Simulation summary

Hg5O4Cl2 (Ibam), N substituting for O, 1 in 16 / HSE06 / ΔE_sub: 3.41 eV
magnesium telluride (Pmmn) / HISS+SOC / calculated band-gap energy: 3.35 eV; vs expt.: MgTe (phase not stated): band gap 3.49 eV